Q: What does r²SCAN+U give for Cu$_3$MgSi$_4$O$_{12}$ in Pmma?
A: The maximum local magnetic moment is 0.74 Bohr magnetons, the magnetic polarization J is 0.00 T and the magnetic energy difference ΔE = E$_{other}$ − E$_{FM}$ (lowest-energy other order) is -2.6 meV per magnetic atom.

Experimentally, CoO (Fm-3m) has an ordered moment of 3.8 μB (for Co, bulk).
Task: estimate the r²SCAN+U result for cobaltous oxide in Pm$\bar{3}$n.
Answer: maximum local magnetic moment 2.48 Bohr magnetons, magnetic polarization J 0.00 T and magnetic energy difference ΔE = E$_{other}$ − E$_{FM}$ (lowest-energy other order) -64 meV per magnetic atom

Task: estimate the r2SCAN result for Fe$_6$Zn in R$\bar{3}$.
Answer: maximum local magnetic moment 2.72 Bohr magnetons, magnetic polarization J 2.16 T, abs((N_↑ − N_↓)/(N_↑ + N_↓)) at E$_F$ 54 % and magnetic energy difference ΔE = E$_{other}$ − E$_{FM}$ (lowest-energy other order) 81 meV per magnetic atom

Q: What does r²SCAN+U give for VO2 in C2/c (remark: the magnetic order is undecided)?
A: The maximum local magnetic moment is 1.50 Bohr magnetons, the magnetic polarization J is 0.33 T and the magnetic energy difference ΔE = E$_{other}$ − E$_{FM}$ (lowest-energy other order) is 0.9 meV per magnetic atom.